Computed values

SrAl (Cmcm) by r²SCAN -> resistivity times mean free path along worst axis 35.6 ×10⁻¹⁶ Ω m²
GdRhI (P-3m1) by r²SCAN+rVV10 -> resistivity times mean free path along worst axis 436 ×10⁻¹⁶ Ω m²
tetragonal Mn2Sb (P4/nmm) by r²SCAN -> resistivity times mean free path along worst axis 24.3 ×10⁻¹⁶ Ω m², spin polarisation of current 34 %
Ga8Mo3 (C2/m) by r²SCAN -> resistivity times mean free path along worst axis 283 ×10⁻¹⁶ Ω m²
Nb3Pd2Ta3 (C2/m) by r²SCAN -> resistivity times mean free path along worst axis 12.7 ×10⁻¹⁶ Ω m²
CNbSe2V (P3m1) by r²SCAN+rVV10 -> resistivity times mean free path along worst axis 418 ×10⁻¹⁶ Ω m²
La3Ni7Rh2 (R-3m) by r²SCAN -> resistivity times mean free path along worst axis 24.1 ×10⁻¹⁶ Ω m², spin polarisation of current 10 %
TiCo6As4 (P-6m2) by r²SCAN -> resistivity times mean free path along worst axis 63.2 ×10⁻¹⁶ Ω m², spin polarisation of current 44 %
PtRhRuTi (Pmmm) by r²SCAN -> resistivity times mean free path along worst axis 8.11 ×10⁻¹⁶ Ω m²
Hf8N2O (C2/m) by r²SCAN -> resistivity times mean free path along worst axis 29.2 ×10⁻¹⁶ Ω m²
Au2Nb (P6/mmm) by r²SCAN -> resistivity times mean free path along worst axis 31.0 ×10⁻¹⁶ Ω m²
CrV2W (P4/mmm) by r²SCAN -> resistivity times mean free path along worst axis 15.2 ×10⁻¹⁶ Ω m²
Sc3CS2 (C2/m) by r²SCAN -> resistivity times mean free path along worst axis 23.7 ×10⁻¹⁶ Ω m²
Co2Sc4Sn5 (P2/m) by r²SCAN -> resistivity times mean free path along worst axis 39.9 ×10⁻¹⁶ Ω m²
MoPtTi3 (Cmcm) by r²SCAN -> resistivity times mean free path along worst axis 55.7 ×10⁻¹⁶ Ω m²
MnRuSb6 (C2/m) by r²SCAN+rVV10 -> resistivity times mean free path along worst axis 396 ×10⁻¹⁶ Ω m², spin polarisation of current -8 %